compound; functional; remark; result
NiAl(110) on top of RbCl(110); r²SCAN+rVV10 with HSE06 band edges; this method failed a lab check: a barrier's change between two metals on one substrate; "electron injection barrier 2.83 eV; hole injection barrier 3.46 eV"
bilayer with CaFI on top of HfS2; r²SCAN+rVV10; -; "interface binding energy 11.3 meV Å⁻²; interlayer spacing 3.57 angstrom; interface dipole -0.0873 eV"
Cr(110) contact to monolayer HfSe2; r²SCAN+rVV10; the sheet didn't stay whole; "unrelaxed interfacial cleavage energy 2.43 J m-2; interfacial spacing 2.17 angstrom; contact work function 5.03 eV; shift of the vacuum level caused by the 2D overlayer -0.234 eV"
BaSi6/SiGe(001) contact; r2SCAN; -; interface energy per unit area 0.0438 J m-2
Fm-3m Cu(111) on Fm-3m ScB12(111); r²SCAN+rVV10; -; "ideal work of separation (W_sep) 4.08 J m-2; smallest cross-interface atomic separation 2.09 angstrom; Φ(Cu) − Φ(ScB12) -1.11 eV"
Na2Se(110)/InOF(011) heterojunction; r²SCAN+rVV10 with HSE06 band edges; -; "valence-band edge of Na2Se above that of InOF 1.73 eV; conduction-band edge of Na2Se above that of InOF 1.53 eV"
CuAlSe2(110)/RbTbSe2(10-11) heterojunction; r²SCAN+rVV10 with HSE06 band edges; 4f levels left out; "valence-band edge of CuAlSe2 above that of RbTbSe2 -0.276 eV; conduction-band edge of CuAlSe2 above that of RbTbSe2 -0.505 eV"
Fm-3m DyH2(111) on P63/mmc Ru(0001); r²SCAN+rVV10; -; "ideal work of separation (W_sep) 3.00 J m-2; smallest cross-interface atomic separation 1.78 angstrom; Φ(DyH2) − Φ(Ru) -2.09 eV"
GaSb/GaAs0.1875Sb0.8125 on InAs0.6875P0.3125(001); HSE06 with spin–orbit coupling; -; "conduction-band edge of GaAs0.1875Sb0.8125 above that of GaSb -0.256 eV; valence-band edge of GaSb above that of GaAs0.1875Sb0.8125 0.143 eV; calculated energy gap of GaSb 0.662 eV; calculated energy gap of GaAs0.1875Sb0.8125 0.549 eV"
PbO on MoSi2N4; r²SCAN+rVV10 with HSE06 band edges; -; conduction-band edge of PbO above that of MoSi2N4 1.86 eV
Ru2Si on InAlAs2(110); r²SCAN with HSE06 band edges; "this method failed a lab check: a barrier's change between two contacts on one III–V crystal; this method failed a lab check: a barrier's change between two nitrides or other such compounds on Si or Ge"; "electron injection barrier 0.312 eV; hole injection barrier 1.05 eV"
Te2O5(001) grown on ZrS3(001); r²SCAN+rVV10; -; "ideal work of separation (W_sep) 0.235 J m-2; smallest cross-interface atomic separation 2.94 angstrom; interface dipole 0.594 eV"
V2AlC(0001) grown on LiO(11-20); r²SCAN+rVV10; this method failed a lab check: work of separation; ideal work of separation (W_sep) 7.23 J m-2
Te solute in Cu at 750 K; r2SCAN; -; "GB segregation free energy -0.939 eV; minimum segregation energy -1.24 eV; excess volume per solute atom 13.4 Å³"
HfB2 on AlGaAs2(110); r2SCAN; -; interface energy per unit area 1.76 J m-2
RbLaO2(10-14)/LiCl(100) heterojunction; r²SCAN+rVV10 with HSE06 band edges; -; "valence-band edge of RbLaO2 above that of LiCl 2.31 eV; conduction-band edge of RbLaO2 above that of LiCl -0.837 eV"